DFT results

crystal & symmetry & method & result \\
\hline
Sr3Pt2Ge2 & Immm & r2SCAN & n(Pt 5d) per atom summed over filled states 9.3; centre of gravity of the occupied Pt 5d states with respect to the Fermi energy -3.15 eV; n(Ge 4s) per atom summed over filled states 1.6; centre of gravity of the occupied Ge 4s states with respect to the Fermi energy -8.61 eV; n(Ge 4p) per atom summed over filled states 3.3; centre of gravity of the occupied Ge 4p states with respect to the Fermi energy -2.94 eV \\
triclinic C$_{14}$H$_{18}$O$_{2}$ & P$\bar{1}$ & r2SCAN+SOC & energy separation of the spin-split valence bands 0.00 meV; k-linear spin-splitting coefficient of the valence band 0.00 eV Å; spin splitting of the conduction band 0.00 meV; k-linear conduction-band spin-splitting coefficient 0.00 eV Å \\
tetragonal Au$_{2}$Rb$_{3}$I & I4/mmm & r2SCAN & cell volume per atom 45.4 Å³/atom \\
tetragonal Zn$_{2}$Ni$_{9}$W & P4/mmm & r2SCAN & Ni–Zn nearest-neighbor distance 2.48 Å; nearest-neighbour Ni–Ni distance 2.50 Å; W–Ni nearest-neighbor distance 2.51 Å \\